At the HSE06-D3(BJ)//r2SCAN+rVV10 level, the reaction SnH4(g) + H* → SnH3* + H2(g) (exchange with a surface group; the two bonds swap partners) at a surface Si atom that is rebonded to a step on Si(001)-(2×1):H with rebonded SB steps (cell cross-section 4.73 nm² parallel to the surface) (remark: not checked against measurements) shows an adsorption energy before reaction, E(adsorbed) − E(separated) of -0.37 eV, an overall reaction energy, from separated reactants to separated products of -0.60 eV, an E(adsorbed products) − E(separated reactants), before desorption of -0.63 eV and a desorption energy of the gas-phase product of 0.04 eV.